r2SCAN+rVV10 predicts that the reaction O-H* + Ti(C5Me5)(OMe)3 → O-Ti(C5Me5)(OMe)2* + MeOH (first ligand exchange) on hydroxylated α-Al$_2$O$_3$(0001) with 15.3 bridging OH per nm² (in-plane supercell area of 1.37 nm²) (remark: other bonds change too) has a ΔZPE (separated reactants → separated products) of -0.06 eV.